DFT results

Calculations on HfZrI4 (P21/m) with r2SCAN+rVV10 yield a net moment of 0.0 μB per atom.